Simulation summary

The band of the C-C stretch of CH3 bonded to C (mixed with the rock of CH3 bonded to C; the higher in wavenumber of 2 such; 2 modes per cell) at the reacting site after the step O-H* + Hf(OEt)4 → O-Hf(OEt)3* + EtOH on SiO2(101) (α-cristobalite, 4.9 single silanols/nm²) (cell area 1.6 nm²) was studied in PBEsol (remark: not checked against measurements; the product may have lower forms; rough, from few k-points), where its I_IR per cell (in-plane, x + y) equals 11 km/mol.